When a 2D sheet of ordered WS1.5Se0.5 is calculated with HSE03, the calculated bandgap energy is 2.21 eV. When GeSi2Sb4 (P21/m) is calculated with GGA-PBEsol, the calculated bandgap energy is 0.00 eV.